crystal & space group & theory & result \\
\hline
ScSF & Cmcm, orthorhombic & the study of doping limits (r²SCAN, against HSE06's band edges) & n-type dopability limit below the conduction-band minimum (CBM) -0.05 eV; p-type pinning energy relative to the VBM 0.98 eV \\
BeCdSi2P4 & I-4 & the study of doping limits (r²SCAN, against HSE06's band edges) & n-type dopability limit below the conduction-band minimum (CBM) 0.13 eV; p-type pinning energy relative to the VBM 0.35 eV \\
SnBaTeO$_{6}$ & P312, trigonal & the study of doping limits (r²SCAN, against HSE06's band edges) & n-type dopability limit below the conduction-band minimum (CBM) 0.21 eV; p-type pinning energy relative to the VBM 1.91 eV \\
CaSr$_{3}$O$_{4}$ & Pm$\bar{3}$m, cubic & the study of doping limits (r²SCAN, against HSE06's band edges) & n-type dopability limit below the conduction-band minimum (CBM) 0.566 eV; p-type pinning energy relative to the VBM 0.27 eV \\
Ag2CdGeS4 & Pna21 & the study of doping limits (r²SCAN+rVV10, against HSE06's band edges) & n-type dopability limit below the conduction-band minimum (CBM) 0.48 eV; p-type pinning energy relative to the VBM 0.47 eV \\
CsCuO2 & Cmcm & the study of doping limits (r²SCAN, against HSE06's band edges) & n-type dopability limit below the conduction-band minimum (CBM) -0.60 eV; p-type pinning energy relative to the VBM 1.22 eV \\
Ga$_{4}$GeAs$_{2}$Te & I$\bar{4}$2m, tetragonal & the study of doping limits (r²SCAN+rVV10, against HSE06's band edges) & n-type dopability limit below the conduction-band minimum (CBM) 0.52 eV; p-type pinning energy relative to the VBM 0.11 eV \\
GaCuSr$_{2}$O$_{3}$S & P4/nmm, tetragonal & the study of doping limits (r²SCAN, against HSE06's band edges) & n-type dopability limit below the conduction-band minimum (CBM) 1.11 eV; p-type pinning energy relative to the VBM -0.19 eV; lower of the two doping limits, each measured into the gap from its band edge -0.19 eV \\
copper diphosphide & P2$_{1}$/c, monoclinic & the study of doping limits (r²SCAN, against HSE06's band edges) & n-type dopability limit below the conduction-band minimum (CBM) 0.17 eV; p-type pinning energy relative to the VBM -0.81 eV; lower of the two doping limits, each measured into the gap from its band edge -0.81 eV \\
Ag2CdGeSe2S2 & C2 & the study of doping limits (r²SCAN+rVV10, against HSE06's band edges) & n-type dopability limit below the conduction-band minimum (CBM) 0.253 eV; p-type pinning energy relative to the VBM 0.31 eV \\
Sc$_{4}$C$_{3}$ & I$\bar{4}$3d, cubic & the study of doping limits (r²SCAN+rVV10, against HSE06's band edges) & n-type dopability limit below the conduction-band minimum (CBM) -0.33 eV; p-type pinning energy relative to the VBM -0.50 eV; lower of the two doping limits, each measured into the gap from its band edge -0.50 eV \\
In$_{2}$Ca$_{3}$Ge$_{3}$O$_{12}$ garnet & - & the study of doping limits (r²SCAN, against HSE06's band edges) & n-type dopability limit below the conduction-band minimum (CBM) -0.15 eV; p-type pinning energy relative to the VBM 1.30 eV; lower of the two doping limits, each measured into the gap from its band edge -0.15 eV \\
stannite Cu2CdSiTe4 & I-42m & the study of doping limits (r²SCAN+rVV10, against HSE06's band edges) & n-type dopability limit below the conduction-band minimum (CBM) 0.773 eV; p-type pinning energy relative to the VBM -0.08 eV \\
calcia & - & the study of doping limits (r²SCAN, against HSE06's band edges) & n-type dopability limit below the conduction-band minimum (CBM) -0.31 eV; p-type pinning energy relative to the VBM -0.06 eV \\
BiAlCdTe & R3m, rhombohedral & the study of doping limits (r²SCAN, against HSE06's band edges) & n-type dopability limit below the conduction-band minimum (CBM) -0.51 eV; p-type pinning energy relative to the VBM 0.19 eV \\
GaHg$_{2}$CuTe$_{4}$ & Pmn2$_{1}$, orthorhombic & the study of doping limits (r²SCAN, against HSE06's band edges) & n-type dopability limit below the conduction-band minimum (CBM) 0.01 eV; p-type pinning energy relative to the VBM -0.02 eV; lower of the two doping limits, each measured into the gap from its band edge -0.02 eV \\
SnGa$_{2}$Te & I$\bar{4}$2d, tetragonal & the study of doping limits (r²SCAN, against HSE06's band edges) & n-type dopability limit below the conduction-band minimum (CBM) 0.053 eV; p-type pinning energy relative to the VBM -0.13 eV \\
KGe$_{2}$N$_{3}$ & Cmc2$_{1}$, orthorhombic & the study of doping limits (r²SCAN, against HSE06's band edges) & n-type dopability limit below the conduction-band minimum (CBM) 0.15 eV; p-type pinning energy relative to the VBM 0.72 eV \\
kesterite copper zinc tin sulphide & - & the study of doping limits (r²SCAN, against HSE06's band edges) & n-type dopability limit below the conduction-band minimum (CBM) 0.47 eV; p-type pinning energy relative to the VBM 0.21 eV; lower of the two doping limits, each measured into the gap from its band edge 0.21 eV \\
cuprite dicopper oxide & - & the study of doping limits (r²SCAN, against HSE06's band edges) & n-type dopability limit below the conduction-band minimum (CBM) 0.50 eV; p-type pinning energy relative to the VBM -0.87 eV \\
thallium pyrovanadate & P$\bar{3}$m1, trigonal & the study of doping limits (r²SCAN, against HSE06's band edges) & n-type dopability limit below the conduction-band minimum (CBM) 0.44 eV \\
Ge$_{3}$Te$_{2}$S & P$\bar{3}$m1, trigonal & the study of doping limits (r²SCAN+rVV10, against HSE06's band edges) & n-type dopability limit below the conduction-band minimum (CBM) 0.68 eV; p-type pinning energy relative to the VBM -0.69 eV \\
palladium(II) selenite & P2$_{1}$/m, monoclinic & the study of doping limits (r²SCAN+rVV10, against HSE06's band edges) & n-type dopability limit below the conduction-band minimum (CBM) 0.49 eV; p-type pinning energy relative to the VBM -0.29 eV; lower of the two doping limits, each measured into the gap from its band edge -0.29 eV \\
W$_{2}$SmTlO$_{8}$ & C2/c, monoclinic & the study of doping limits (r²SCAN, against HSE06's band edges) & n-type dopability limit below the conduction-band minimum (CBM) 0.51 eV; p-type pinning energy relative to the VBM 1.18 eV \\